Computed values

* LaPd5Ga7 in Imm2: r2SCAN principal component of the electric field gradient at the lanthanum site 6.19 ×10²¹ V/m², EFG asymmetry parameter η at the La site 0.88, La NQCC (absolute value) 30.8 MHz, highest nuclear quadrupole resonance frequency of lanthanum 6.06 MHz
* BaInSn4 in Immm: r2SCAN DOS(E_F) 0.34 per eV per atom
* CaBiAlO4 in Cmcm: r2SCAN effective mass of holes in the c direction 0.35 m0, hole effective mass along [010] 1.5 m0, a-axis hole effective mass 5.8 m0
* LaIrPt in Imma: r2SCAN E_form -0.9 eV per atom